First-principles data

According to HSE06+D3, C13H16Ru (P212121) (at 4 GPa) has a longest C–neighbour distance in the first coordination sphere of 1.484 angstrom and a volumetric strain of -16.53 %.
According to HSE06+D3, C3BrN (P21/m) (at 4 GPa) has a longest C–neighbour distance in the first coordination sphere of 1.350 angstrom and a volumetric strain of -23.57 %.
At the r²SCAN level, LaYFe2CSi2 (Cm) (uniaxial strain ε = -2.4% along [010]) shows a longest C–neighbour distance in the first coordination sphere of 1.784 angstrom and a mean ε_trans of 0.960 %.
At the r2SCAN+D3(BJ) level, C16H10O4S10 (P-1) shows a longest C–neighbour distance in the first coordination sphere of 1.498 angstrom.
At the HSE06+D3 level, C7H6Cl4N2O2 (Cc) (at 4 GPa) shows a longest C–neighbour distance in the first coordination sphere of 1.554 angstrom and a volumetric strain of -16.88 %.
According to r²SCAN, Ge3Si3C2 (Pm) (under biaxial strain of +1.5% in the (001) plane) has a longest C–neighbour distance in the first coordination sphere of 1.579 angstrom and a perpendicular strain ε⊥ along the (001) normal of -1.045 %.
At the r2SCAN+D3(BJ) level, C14H16Cu2N8S4 (P-1) (at 0.5 GPa) shows a longest C–neighbour distance in the first coordination sphere of 1.437 angstrom and a volumetric strain of -3.285 %.
At the HSE06+D3 level, C5H6N2O5 (P-1) shows a longest C–neighbour distance in the first coordination sphere of 1.499 angstrom.
According to r²SCAN, Hf3NbCN2 (Imm2) (-1% uniaxial strain along [001]) has a longest C–neighbour distance in the first coordination sphere of 2.283 angstrom and a mean ε_trans of 0.231 %.
According to r2SCAN+D3(BJ), CTe2 (Cmce) (at 1.5 GPa) has a longest C–neighbour distance in the first coordination sphere of 1.909 angstrom and a volumetric strain of -13.45 %.
At the r²SCAN level, Si7C (Pm) (at 10 GPa) shows a longest C–neighbour distance in the first coordination sphere of 2.018 angstrom and a volumetric strain of -7.593 %.
According to HSE06+D3, C13H12N2O2 (P-1) (+0.8% biaxial strain in the (001) plane) (remark: doubtful: a label or description may not fit the structure that was computed) has a longest C–neighbour distance in the first coordination sphere of 1.516 angstrom.